First-principles data

[PBEsol] Ba3PbS2O10 (Cm) (remark: doubtful: it includes the strain energy of another functional's geometry): ΔEf = -2.23 eV per atom
[revTPSS] AgLi₅AlSn (R3m), Pb(Ag) center, 1 in 4: DOS near EF (about ±0.4 eV) = 0.306 states/eV per atom
[HSE06] K4Mg4Sb3As (I4mm): calculated electronic band gap = 1.96 eV
[LDA] WMoS2Se2 (Cm), sheet, 2 layers (remark: doubtful): electron affinity (EA) = 4.33 eV
[PBE] ScCoTe (F4̄3m), (110) slab, 10.7 Å film: ionization energy = 3.53 eV
[rSCAN] Rh₃Si₂, slab cut parallel to the (0001) plane, about 10 Å thick, with Pt for the outermost Rh: work function φ = 4.87 eV
[PBEsol] NiB (Cmcm), (001) surface, 7.4 Å film: E_surf = 2.85 J m-2
[PBE] CuAu₇ (Fm3̄m), Ni(Au) center (next to 12 Au), 14.3% Ni: cell length a = 8.060 Å, average distance from the dopant site to its 12 nearest neighbors = 2.850 Å, per-atom volume change ΔV/V0 = -5.525 %